DFT results

## non-crystalline Y₂Si₂O₇, reaction Y-O + NH3 → Y-NH2 + H-O of one molecule with one Y-O bond, at one 2.3 Å bond picked as typical, with the attacked Y bonded to 7 O, and the leaving O to 4 Y at angles of 98°, 105° and 125° to the bond
r2SCAN+rVV10 results
remark: a learned potential made the glass; other bonds change too
zero-point correction to the energy of the molecule beside the bond before it reacts (relative to the free gas and the empty glass): 0.15 eV

## non-crystalline La₂Si₂O₇, reaction Si-O + HBr → Si-Br + H-O of one molecule with one Si-O bond, at one 1.66 Å bond picked for a low transition state, with the attacked Si bonded to 4 O, and the leaving O to 2 Si at an angle of 123° to the bond
r2SCAN+rVV10 results
remark: a learned potential made the glass; other bonds change too; the molecule is no longer intact at the start
zero-point correction to the energy of the molecule beside the bond before it reacts (relative to the free gas and the empty glass): 0.12 eV

## non-crystalline GeSe, reaction Ge-Ge + H2 → Ge-H + H-Ge of one molecule with one Ge-Ge bond, at one 2.7 Å bond picked for a low transition state, with the attacked Ge bonded to 3 Se and 1 Ge, and the leaving Ge to 2 Se and 2 Ge at angles of 101°, 113° and 127° to the bond
r2SCAN+rVV10 results
remark: a learned potential made the glass; other bonds change too
zero-point correction to the energy of the molecule beside the bond before it reacts (relative to the free gas and the empty glass): 0.11 eV
zero-point correction to the transition-state energy (relative to the free gas and the empty glass): 0.07 eV
zero-point correction to the reaction energy (from the free gas and the empty glass): 0.12 eV

## non-crystalline Al₃O₃N, reaction Al-N + NH3 → Al-NH2 + H-N of one molecule with one Al-N bond, at one 1.92 Å bond picked as typical, with the attacked Al bonded to 2 O and 2 N, and the leaving N to 4 Al at angles of 100°, 101° and 113° to the bond
r2SCAN+rVV10 results
remark: a learned potential made the glass; other bonds change too; includes a lasting rearrangement of the glass
zero-point correction to the energy of the molecule beside the bond before it reacts (relative to the free gas and the empty glass): 0.21 eV
zero-point correction to the reaction energy (from the free gas and the empty glass): 0.15 eV

## non-crystalline WO₃, reaction W-O + HCl → W-Cl + H-O of one molecule with one W-O bond, at one 1.69 Å bond picked as typical, with the attacked W bonded to 5 O, and the leaving O to 1 W
r2SCAN+rVV10 results
remark: a learned potential made the glass; its cells are open ones, with large voids
zero-point correction to the energy of the molecule beside the bond before it reacts (relative to the free gas and the empty glass): 0.06 eV